DFT results

r2SCAN meta-GGA gives Sc2In4O9 (P-3c1) an elongation of the equilibrium crystal habit of 1, a flatness of the equilibrium crystal habit of 1.071, a percentage of total facet area from the dominant form in the equilibrium morphology of 49 %, a surface energy weighted by Wulff facet area fractions of 1.42 J m-2, a formation energy at a particle size of 5 nm of -2.338 eV per atom and a degree of sphericity of the equilibrium crystal habit of 0.94.